Computed values

According to r2SCAN+rVV10, orthorhombic ordered Na0.5Li0.5Te (space group Pmma) has a signed spin polarisation of the current (majority +, minority −) of 0.0 %, an rms Fermi velocity of 8.93 10⁵ m/s, a minimum plasma energy ħω_p over all directions of 1.46 eV, a resistivity–mean free path product of 20.8 10⁻¹⁶ Ω m², a best-axis ρλ product of 8.4 10⁻¹⁶ Ω m² and a ρλ along the worst axis of 92.6 10⁻¹⁶ Ω m².
At the DFT (r2SCAN) level, Cr3AlSi5 (space group C2) shows a signed spin polarisation of the current (majority +, minority −) of -100 %, a minimum plasma energy ħω_p over all directions of 1.11 eV, a maximum plasma frequency over all directions of 2.18 eV, a resistivity–mean free path product of 47.1 10⁻¹⁶ Ω m², a best-axis ρλ product of 31.2 10⁻¹⁶ Ω m² and a ρλ along the worst axis of 71.3 10⁻¹⁶ Ω m².
According to r2SCAN+rVV10, hexagonal HfRuSi (space group P-62m) has a signed spin polarisation of the current (majority +, minority −) of 0.0 %, an rms Fermi velocity of 5.21 10⁵ m/s, a minimum plasma energy ħω_p over all directions of 2.11 eV, a resistivity–mean free path product of 15.4 10⁻¹⁶ Ω m², a best-axis ρλ product of 6.7 10⁻¹⁶ Ω m² and a ρλ along the worst axis of 44.9 10⁻¹⁶ Ω m².
At the r2SCAN+rVV10 level, NaCu3S (space group P4/nmm) shows a signed spin polarisation of the current (majority +, minority −) of 0.0 %, an rms Fermi velocity of 5.66 10⁵ m/s, a minimum plasma energy ħω_p over all directions of 0.49 eV, a resistivity–mean free path product of 34.0 10⁻¹⁶ Ω m², a best-axis ρλ product of 23.1 10⁻¹⁶ Ω m² and a ρλ along the worst axis of 684.2 10⁻¹⁶ Ω m².
At the r2SCAN+rVV10 level, K2NiH5 (space group P4/mmm) shows a signed spin polarisation of the current (majority +, minority −) of 0.0 %, an rms Fermi velocity of 6.39 10⁵ m/s, a minimum plasma energy ħω_p over all directions of 0.79 eV, a resistivity–mean free path product of 49.7 10⁻¹⁶ Ω m², a best-axis ρλ product of 19.9 10⁻¹⁶ Ω m² and a ρλ along the worst axis of 195.7 10⁻¹⁶ Ω m².
At the r2SCAN+rVV10 level, orthorhombic PrPt (space group Pnma) shows a signed spin polarisation of the current (majority +, minority −) of 0.0 %, an rms Fermi velocity of 4.88 10⁵ m/s, a minimum plasma energy ħω_p over all directions of 2.95 eV, a resistivity–mean free path product of 18.4 10⁻¹⁶ Ω m², a best-axis ρλ product of 14.3 10⁻¹⁶ Ω m² and a ρλ along the worst axis of 27.2 10⁻¹⁶ Ω m².
At the r2SCAN+rVV10 level, monoclinic InPd2Sr2 (space group C2/c) shows a signed spin polarisation of the current (majority +, minority −) of 0.0 %, an rms Fermi velocity of 4.51 10⁵ m/s, a minimum plasma energy ħω_p over all directions of 2.05 eV, a resistivity–mean free path product of 38.5 10⁻¹⁶ Ω m², a best-axis ρλ product of 25.8 10⁻¹⁶ Ω m² and a ρλ along the worst axis of 55.4 10⁻¹⁶ Ω m².
According to DFT (r2SCAN), orthorhombic HSiSr (space group Cmcm) has a signed spin polarisation of the current (majority +, minority −) of 0.0 %.
According to DFT (r2SCAN), orthorhombic NNb2 (space group Pnnm) has a signed spin polarisation of the current (majority +, minority −) of 0.0 %.
According to DFT (r2SCAN), tetragonal Ru2Si2Th (space group I4/mmm) has a signed spin polarisation of the current (majority +, minority −) of 0.0 %.
According to DFT (r2SCAN), tetragonal GaGeMg (space group P4/nmm) has a signed spin polarisation of the current (majority +, minority −) of 0.0 %, a minimum plasma energy ħω_p over all directions of 5.62 eV, a maximum plasma frequency over all directions of 8.02 eV, a resistivity–mean free path product of 10.2 10⁻¹⁶ Ω m², a best-axis ρλ product of 8.5 10⁻¹⁶ Ω m² and a ρλ along the worst axis of 17.3 10⁻¹⁶ Ω m².
At the r2SCAN+rVV10 level, orthorhombic AlIr2Lu2 (space group Immm) shows a signed spin polarisation of the current (majority +, minority −) of 0.0 %, an rms Fermi velocity of 5.58 10⁵ m/s, a minimum plasma energy ħω_p over all directions of 2.84 eV, a resistivity–mean free path product of 18.9 10⁻¹⁶ Ω m², a best-axis ρλ product of 11.0 10⁻¹⁶ Ω m² and a ρλ along the worst axis of 30.2 10⁻¹⁶ Ω m².
At the DFT (r2SCAN) level, tetragonal Ga3Nb5 (space group I4/mcm) shows a signed spin polarisation of the current (majority +, minority −) of 0.0 %, a minimum plasma energy ħω_p over all directions of 1.92 eV, a maximum plasma frequency over all directions of 3.74 eV, a resistivity–mean free path product of 23.4 10⁻¹⁶ Ω m², a best-axis ρλ product of 14.0 10⁻¹⁶ Ω m² and a ρλ along the worst axis of 35.3 10⁻¹⁶ Ω m².
At the r2SCAN+rVV10 level, tetragonal AlCu3Ga4 (space group P4/mmm) shows a signed spin polarisation of the current (majority +, minority −) of 0.0 %, an rms Fermi velocity of 10.32 10⁵ m/s, a minimum plasma energy ħω_p over all directions of 6.06 eV, a resistivity–mean free path product of 10.7 10⁻¹⁶ Ω m², a best-axis ρλ product of 9.6 10⁻¹⁶ Ω m² and a ρλ along the worst axis of 13.6 10⁻¹⁶ Ω m².
At the DFT (r2SCAN) level, tetragonal MoNb2O3 (space group P4/mmm) shows a signed spin polarisation of the current (majority +, minority −) of 0.0 %, a minimum plasma energy ħω_p over all directions of 4.44 eV, a maximum plasma frequency over all directions of 4.70 eV, a resistivity–mean free path product of 14.0 10⁻¹⁶ Ω m², a best-axis ρλ product of 13.8 10⁻¹⁶ Ω m² and a ρλ along the worst axis of 14.1 10⁻¹⁶ Ω m².
At the r2SCAN+rVV10 level, Ti3PtN (space group I4/mcm) shows a signed spin polarisation of the current (majority +, minority −) of 0.0 %, an rms Fermi velocity of 2.73 10⁵ m/s, a minimum plasma energy ħω_p over all directions of 1.87 eV, a resistivity–mean free path product of 24.2 10⁻¹⁶ Ω m², a best-axis ρλ product of 15.1 10⁻¹⁶ Ω m² and a ρλ along the worst axis of 34.5 10⁻¹⁶ Ω m².
At the DFT (r2SCAN) level, epsilon-H2Ti (space group I4/mmm) shows a signed spin polarisation of the current (majority +, minority −) of 0.0 %.
At the r2SCAN+rVV10 level, rhombohedral Al5H5Li4Mg2 (space group R-3m) shows a signed spin polarisation of the current (majority +, minority −) of 0.0 %, an rms Fermi velocity of 8.10 10⁵ m/s, a minimum plasma energy ħω_p over all directions of 0.61 eV, a resistivity–mean free path product of 18.1 10⁻¹⁶ Ω m², a best-axis ρλ product of 12.2 10⁻¹⁶ Ω m² and a ρλ along the worst axis of 534.0 10⁻¹⁶ Ω m².
According to r2SCAN+rVV10, Y4Ru3Cl2 (space group I4/mmm) has a signed spin polarisation of the current (majority +, minority −) of 0.0 %, an rms Fermi velocity of 5.45 10⁵ m/s, a resistivity–mean free path product of 26.4 10⁻¹⁶ Ω m², a best-axis ρλ product of 17.8 10⁻¹⁶ Ω m², a maximum plasma frequency over all directions of 4.12 eV and a plasma frequency spread Δω_p (max − min) of 3.62 eV.
According to r2SCAN+rVV10, rhombohedral CTe2Zr2 (space group R-3m) has a signed spin polarisation of the current (majority +, minority −) of 0.0 %, an rms Fermi velocity of 4.17 10⁵ m/s, a minimum plasma energy ħω_p over all directions of 1.27 eV, a resistivity–mean free path product of 17.8 10⁻¹⁶ Ω m², a best-axis ρλ product of 12.7 10⁻¹⁶ Ω m² and a ρλ along the worst axis of 89.0 10⁻¹⁶ Ω m².
According to r2SCAN+rVV10, BaMo3S3 (space group P63/m) has a signed spin polarisation of the current (majority +, minority −) of 0.0 %, an rms Fermi velocity of 4.43 10⁵ m/s, a minimum plasma energy ħω_p over all directions of 0.77 eV, a resistivity–mean free path product of 36.7 10⁻¹⁶ Ω m², a best-axis ρλ product of 14.2 10⁻¹⁶ Ω m² and a ρλ along the worst axis of 180.8 10⁻¹⁶ Ω m².
According to r2SCAN+rVV10, orthorhombic ITe2W (space group Pmmn) has a signed spin polarisation of the current (majority +, minority −) of 0.0 %, an rms Fermi velocity of 6.59 10⁵ m/s, a minimum plasma energy ħω_p over all directions of 0.59 eV, a resistivity–mean free path product of 29.7 10⁻¹⁶ Ω m², a best-axis ρλ product of 16.5 10⁻¹⁶ Ω m² and a ρλ along the worst axis of 278.3 10⁻¹⁶ Ω m².
According to DFT (PBEsol), tetragonal TeZr3 (space group I-4) has a signed spin polarisation of the current (majority +, minority −) of 0.0 %.
At the DFT (r2SCAN) level, rhombohedral Hf4RaS8 (space group R3m) shows a signed spin polarisation of the current (majority +, minority −) of 0.0 %, a maximum plasma frequency over all directions of 3.53 eV, a resistivity–mean free path product of 31.0 10⁻¹⁶ Ω m², a best-axis ρλ product of 20.7 10⁻¹⁶ Ω m² and an rms Fermi velocity of 5.05 10⁵ m/s.